## CdAg2SiSe2S2 in C2
HSE06 with independent particles results
electronic permittivity by independent particles on HSE06's bands: 5.84
absorption coefficient at 248 nm on HSE06's bands: 56.55 per μm

## Zn2HgTe3 in Cc
HSE06 with independent particles results
electronic permittivity by independent particles on HSE06's bands: 7.93
absorption coefficient at 248 nm on HSE06's bands: 89.28 per μm

## MgBiF6 in R-3
HSE06 with independent particles results
electronic permittivity by independent particles on HSE06's bands: 2.53
absorption coefficient at 193 nm on HSE06's bands: 22.94 per μm

## Na3Mg2SbS6 in C2/m
HSE06 with independent particles results
electronic permittivity by independent particles on HSE06's bands: 5.10
absorption coefficient at 248 nm on HSE06's bands: 6.05 per μm

## NbTl3Se4 in I-43m
HSE06 with independent particles results
electronic permittivity by independent particles on HSE06's bands: 7.84
absorption coefficient at 193 nm on HSE06's bands: 140.94 per μm

## V3PaO6 in R3
HSE06 with independent particles results
electronic permittivity by independent particles on HSE06's bands: 6.42
absorption coefficient at 248 nm on HSE06's bands: 19.16 per μm

## ZnCd3Se4 in P-43m
HSE06 with independent particles results
electronic permittivity by independent particles on HSE06's bands: 5.80
absorption coefficient at 193 nm on HSE06's bands: 129.30 per μm